First-principles data

formula  space group  system  functional  result
tetragonal N4Ti4V  I4/m  -  PET-OMat-S (machine-learned potential)  shear modulus (Hill average) 141.4 GPa; Young's modulus (Hill average) 353.6 GPa; elastic constant C11 426.7 GPa; elastic constant C12 157.2 GPa; elastic constant C13 123.2 GPa; elastic constant C33 459.2 GPa
MnPd6Au2  C2/m  -  PBEsol+SOC  magnetic moment 0.5 μB/atom
rhombohedral Fe3Mn2Pt3  R3m  P = 3 GPa  PBEsol  magnetic moment 0.0 μB/atom
tetragonal Al2MnV  P4/mmm  -  PBEsol  calculated band gap 0.0 eV